Calculated properties

cubic KLaZr₂O₆ (space group Fm3̄m) / LDA+U / bulk modulus 182 GPa